DFT results

When orthorhombic Au3Al2 (Pnma, No. 62) is calculated with r2SCAN+D4, the formation energy is -0.35 eV per atom.

We ran r2SCAN+rVV10 on rhombohedral Ir2CoAl4 (R-3m, No. 166) and found that its formation energy is -0.76 eV per atom.

When VRuTe3 (R-3) is calculated with AM05 (remark: doubtful: it includes the strain energy of another functional's geometry), the formation energy is -0.20 eV per atom.

When Mg2Ga4SnGeN8 (Amm2) is calculated with PET-OMat-S (machine-learned potential), the formation energy is -0.44 eV per atom.

When orthorhombic ZnCd5SnO8 (Immm, No. 71) is calculated with GGA-PBEsol, the formation energy is -1.24 eV per atom.

When NaAu3Co4O8 (Imm2) is calculated with HSE, the formation energy is -1.00 eV per atom.

When rhombohedral CsNdS2 (R-3m, No. 166) is calculated with MACE-MPA-0 (machine-learned potential), the formation energy is -1.82 eV per atom.

When Hf4Zr2C3O2 (C2) is calculated with r²SCAN, the formation energy is -1.69 eV per atom.